Computed values

amorphous gallium zinc oxide with an atomic Ga:Zn ratio of 2:1, Zn atom (neighbours O at 1.90, 2.01, 2.06 and 2.11 Å; nearest metal Ga at 2.73 Å; 2.24 Å from the defect) at an O vacancy (charge +1; the missing O was bonded to 2 Ga and 1 Zn; nearest metals Ga at 1.9 Å, Zn at 2.2 Å, Ga at 2.7 Å, Ga at 3.1 Å and Ga at 3.3 Å); HSE06 on r2SCAN geometries (remark: not checked against measurements; a learned potential made the glass; the isotropic part lacks core polarization; this form is never the stable one in HSE06); isotropic ⁶⁷Zn hyperfine coupling 13.0 MHz; principal ⁶⁷Zn hyperfine value (smallest in size) 11.4 MHz; principal ⁶⁷Zn hyperfine value (middle in size) 12.7 MHz; principal ⁶⁷Zn hyperfine value (largest in size) 14.9 MHz
amorphous gallium zinc oxide with an atomic Ga:Zn ratio of 1:5, Zn atom (neighbours O at 1.95, 1.97 and 1.98 Å; H at 1.68 Å; nearest metal Zn at 2.96 Å; 1.68 Å from the defect) at an O vacancy holding one H (charge 0; as H on metal; the missing O was bonded to 4 Zn; nearest metals Zn at 2.0 Å, Zn at 2.0 Å, Zn at 2.1 Å, Zn at 2.3 Å and Zn at 3.5 Å); HSE06 on r2SCAN geometries (remark: not checked against measurements; a learned potential made the glass; it may ionize in a larger cell; the isotropic part lacks core polarization; this form is never the stable one in HSE06); isotropic ⁶⁷Zn hyperfine coupling 28.1 MHz; principal ⁶⁷Zn hyperfine value (smallest in size) 26.3 MHz; principal ⁶⁷Zn hyperfine value (middle in size) 26.5 MHz; principal ⁶⁷Zn hyperfine value (largest in size) 31.4 MHz
amorphous gallium zinc oxide with an atomic Ga:Zn ratio of 1:2, Zn atom (neighbours O at 2.00, 2.00, 2.02, 2.13 and 2.23 Å; nearest metal Ga at 2.99 Å; 4.88 Å from the defect) at an O vacancy holding one H (charge 0; as H on metal; the missing O was bonded to 1 Ga and 2 Zn; nearest metals Zn at 1.7 Å, Ga at 1.9 Å, Zn at 2.3 Å, Zn at 3.2 Å and Zn at 3.4 Å); r²SCAN (remark: not checked against measurements; a learned potential made the glass; it may ionize in a larger cell; the isotropic part lacks core polarization; this form is never the stable one in HSE06); isotropic ⁶⁷Zn hyperfine coupling 18.3 MHz; principal ⁶⁷Zn hyperfine value (smallest in size) 17.4 MHz; principal ⁶⁷Zn hyperfine value (middle in size) 17.7 MHz; principal ⁶⁷Zn hyperfine value (largest in size) 19.8 MHz
amorphous gallium zinc oxide with an atomic Ga:Zn ratio of 1:1, Zn atom (neighbours O at 1.90, 2.05 and 2.09 Å; nearest metal Zn at 2.65 Å; 1.9 Å from the defect) at an O vacancy holding one H (charge 0; as H on metal; the missing O was bonded to 1 Ga and 3 Zn; nearest metals Zn at 1.8 Å, Ga at 1.9 Å, Zn at 1.9 Å, Zn at 2.0 Å and Zn at 3.7 Å); LAK on r2SCAN geometries (remark: not checked against measurements; a learned potential made the glass; it may ionize in a larger cell; the isotropic part lacks core polarization; this form is never the stable one in HSE06); isotropic ⁶⁷Zn hyperfine coupling 372 MHz; principal ⁶⁷Zn hyperfine value (smallest in size) 359 MHz; principal ⁶⁷Zn hyperfine value (middle in size) 362 MHz; principal ⁶⁷Zn hyperfine value (largest in size) 396 MHz
amorphous In-Ga-Zn-O (In:Ga:Zn = 4:1:1), Zn atom (neighbours O at 1.87, 1.91 and 1.93 Å; nearest metal In at 3.05 Å; 1.96 Å from the defect) at an O vacancy with one H 4.2 Å away (charge 0; as H on metal; the missing O was bonded to 1 In and 2 Ga; the metals nearest to the vacant site are In at 1.9 Å, Zn at 2.0 Å, In at 2.4 Å, In at 2.5 Å and Ga at 3.4 Å); HSE06 on r2SCAN geometries (remark: not checked against measurements; a learned potential made the glass; the structure isn't a minimum in HSE06; the isotropic part lacks core polarization; this form is never the stable one in HSE06); isotropic ⁶⁷Zn hyperfine coupling 11.4 MHz; principal ⁶⁷Zn hyperfine value (smallest in size) 5.1 MHz; principal ⁶⁷Zn hyperfine value (middle in size) 7.1 MHz; principal ⁶⁷Zn hyperfine value (largest in size) 21.9 MHz
amorphous In-Ga-Zn-O (In:Ga:Zn = 1:1:2), Zn atom (neighbours O at 1.87, 1.91 and 1.96 Å; nearest metal Ga at 3.02 Å; 2.51 Å from the defect) at an O vacancy with one H 2.2 Å away (charge 0; as H on metal; the missing O was bonded to 2 Ga and 1 Zn; the metals nearest to the vacant site are Ga at 1.9 Å, Zn at 2.5 Å, Ga at 2.7 Å, Zn at 3.1 Å and Zn at 3.2 Å); LAK on r2SCAN geometries (remark: not checked against measurements; a learned potential made the glass; the isotropic part lacks core polarization; this form is never the stable one in HSE06); isotropic ⁶⁷Zn hyperfine coupling 13.9 MHz; principal ⁶⁷Zn hyperfine value (smallest in size) 10.0 MHz; principal ⁶⁷Zn hyperfine value (middle in size) 11.9 MHz; principal ⁶⁷Zn hyperfine value (largest in size) 19.7 MHz
am-InGaZnO<sub>4</sub>, Zn atom (neighbours O at 1.91, 1.93 and 2.01 Å; nearest metal Zn at 2.90 Å; 2.15 Å from the defect) at an O vacancy with one H 3.5 Å away (charge 0; as H on metal; the missing O was bonded to 1 In, 1 Ga and 2 Zn; the metals nearest to the vacant site are Zn at 1.6 Å, Ga at 2.1 Å, Zn at 2.2 Å, Zn at 2.2 Å and Zn at 3.6 Å); LAK on r2SCAN geometries (remark: not checked against measurements; a learned potential made the glass; the isotropic part lacks core polarization; this form is never the stable one in HSE06); isotropic ⁶⁷Zn hyperfine coupling 8.0 MHz; principal ⁶⁷Zn hyperfine value (smallest in size) 4.8 MHz; principal ⁶⁷Zn hyperfine value (middle in size) 6.1 MHz; principal ⁶⁷Zn hyperfine value (largest in size) 13.3 MHz
amorphous In-Ga-Zn oxide (In:Ga:Zn = 1:1:4), Zn atom (neighbours O at 2.05, 2.09, 2.09 and 2.21 Å; H at 1.89 Å; nearest metal Ga at 2.90 Å; 1.7 Å from the defect) at an O vacancy holding one H (charge 0; as H on metal; the missing O was bonded to 1 Ga and 2 Zn; nearest metals Zn at 1.7 Å, Ga at 1.8 Å, Zn at 2.1 Å, Zn at 3.1 Å and Zn at 3.2 Å); LAK on r2SCAN geometries (remark: not checked against measurements; a learned potential made the glass; it may ionize in a larger cell; the isotropic part lacks core polarization; this form is never the stable one in HSE06); isotropic ⁶⁷Zn hyperfine coupling 15.6 MHz; principal ⁶⁷Zn hyperfine value (smallest in size) 10.2 MHz; principal ⁶⁷Zn hyperfine value (middle in size) 11.6 MHz; principal ⁶⁷Zn hyperfine value (largest in size) 24.9 MHz